{"compound": "AlB2-type HfB2", "space_group": "P6/mmm", "method": "DFT (r2SCAN)", "elongation of the equilibrium shape": 1, "flatness of the equilibrium shape": 1.016, "mean surface energy of the equilibrium shape [J/m²]": 3.18, "formation energy of a 5 nm particle [eV per atom]": -0.819, "sphericity of the equilibrium shape": 0.94}
{"compound": "Pb3As2Te2S4", "space_group": "R-3m", "method": "r2SCAN+rVV10", "elongation of the equilibrium shape": 1, "flatness of the equilibrium shape": 2.14, "share of the equilibrium shape on its main form of face [%]": 53, "formation energy of a 5 nm particle [eV per atom]": -0.299}
{"compound": "Ga2BiSb", "space_group": "I-42d, tetragonal", "method": "r2SCAN+rVV10", "elongation of the equilibrium shape": 1, "flatness of the equilibrium shape": 1.04, "share of the equilibrium shape on its main form of face [%]": 50, "mean surface energy of the equilibrium shape [J/m²]": 0.61, "formation energy of a 5 nm particle [eV per atom]": 0.050, "sphericity of the equilibrium shape": 0.93}
{"compound": "Sc3Se4", "space_group": "Cmmm", "method": "r2SCAN+rVV10", "elongation of the equilibrium shape": 1.12, "flatness of the equilibrium shape": 1.03, "share of the equilibrium shape on its main form of face [%]": 61, "mean surface energy of the equilibrium shape [J/m²]": 0.663, "formation energy of a 5 nm particle [eV per atom]": -1.848, "sphericity of the equilibrium shape": 0.85}
{"compound": "A15 V3Ge", "space_group": "Pm-3n, cubic", "method": "r2SCAN+rVV10", "elongation of the equilibrium shape": 1, "flatness of the equilibrium shape": 1, "mean surface energy of the equilibrium shape [J/m²]": 2.558, "formation energy of a 5 nm particle [eV per atom]": -0.145, "sphericity of the equilibrium shape": 0.98}
{"compound": "ScHfSb", "space_group": "P4/nmm, tetragonal", "method": "r2SCAN+rVV10", "elongation of the equilibrium shape": 1, "flatness of the equilibrium shape": 1.4, "share of the equilibrium shape on its main form of face [%]": 31.5, "mean surface energy of the equilibrium shape [J/m²]": 1.37, "formation energy of a 5 nm particle [eV per atom]": -0.521, "sphericity of the equilibrium shape": 0.92}
{"compound": "CuCd2AlTe4", "space_group": "I-42m, tetragonal", "method": "r2SCAN+rVV10", "elongation of the equilibrium shape": 1.05, "flatness of the equilibrium shape": 1, "share of the equilibrium shape on its main form of face [%]": 51, "mean surface energy of the equilibrium shape [J/m²]": 0.45, "formation energy of a 5 nm particle [eV per atom]": -0.333, "sphericity of the equilibrium shape": 0.93}
{"compound": "SrEuO2", "space_group": "R-3m, rhombohedral", "method": "DFT (r2SCAN)", "elongation of the equilibrium shape": 1, "flatness of the equilibrium shape": 1, "share of the equilibrium shape on its main form of face [%]": 98, "mean surface energy of the equilibrium shape [J/m²]": 0.595, "formation energy of a 5 nm particle [eV per atom]": -2.891, "sphericity of the equilibrium shape": 0.81}
{"compound": "Mg15Zn", "space_group": "P-6m2, hexagonal", "method": "DFT (r2SCAN)", "elongation of the equilibrium shape": 1, "flatness of the equilibrium shape": 1.05, "share of the equilibrium shape on its main form of face [%]": 40, "mean surface energy of the equilibrium shape [J/m²]": 0.69, "formation energy of a 5 nm particle [eV per atom]": 0.124, "sphericity of the equilibrium shape": 0.94}
{"compound": "ScFeSi", "space_group": "Pnma, orthorhombic", "method": "r2SCAN+rVV10", "elongation of the equilibrium shape": 1, "flatness of the equilibrium shape": 1.03, "share of the equilibrium shape on its main form of face [%]": 32, "mean surface energy of the equilibrium shape [J/m²]": 1.979, "formation energy of a 5 nm particle [eV per atom]": -0.379, "sphericity of the equilibrium shape": 0.95}
{"compound": "Mn3Co4Al", "space_group": "I4/mmm, tetragonal", "method": "r2SCAN+rVV10", "elongation of the equilibrium shape": 1, "flatness of the equilibrium shape": 1.01, "mean surface energy of the equilibrium shape [J/m²]": 2.722, "formation energy of a 5 nm particle [eV per atom]": -0.004, "sphericity of the equilibrium shape": 0.97}
{"compound": "Zr2O", "space_group": "P-31m, trigonal", "method": "DFT (r2SCAN)", "elongation of the equilibrium shape": 1, "flatness of the equilibrium shape": 1.04, "share of the equilibrium shape on its main form of face [%]": 41, "mean surface energy of the equilibrium shape [J/m²]": 1.78, "formation energy of a 5 nm particle [eV per atom]": -1.761, "sphericity of the equilibrium shape": 0.94}
{"compound": "Hf4Ni15Al", "space_group": "P4/mmm, tetragonal", "method": "r2SCAN+rVV10", "elongation of the equilibrium shape": 1, "flatness of the equilibrium shape": 1, "mean surface energy of the equilibrium shape [J/m²]": 2.75, "formation energy of a 5 nm particle [eV per atom]": -0.211, "sphericity of the equilibrium shape": 0.94}
{"compound": "TiNbN2", "space_group": "P4/mmm, tetragonal", "method": "DFT (r2SCAN)", "elongation of the equilibrium shape": 1.1, "flatness of the equilibrium shape": 1, "share of the equilibrium shape on its main form of face [%]": 69, "mean surface energy of the equilibrium shape [J/m²]": 1.351, "formation energy of a 5 nm particle [eV per atom]": -1.394, "sphericity of the equilibrium shape": 0.81}
{"compound": "Th3P4-type Th3Sb4", "method": "r2SCAN+rVV10", "elongation of the equilibrium shape": 1, "flatness of the equilibrium shape": 1, "mean surface energy of the equilibrium shape [J/m²]": 1.16, "formation energy of a 5 nm particle [eV per atom]": -0.851, "sphericity of the equilibrium shape": 0.98, "share of the equilibrium shape on {100} [%]": 8}
{"compound": "SrCr2O4", "space_group": "Pmmn, orthorhombic", "method": "DFT (r2SCAN)", "elongation of the equilibrium shape": 1.02, "flatness of the equilibrium shape": 1.031, "share of the equilibrium shape on its main form of face [%]": 34, "mean surface energy of the equilibrium shape [J/m²]": 1.40, "formation energy of a 5 nm particle [eV per atom]": -2.539, "sphericity of the equilibrium shape": 0.93}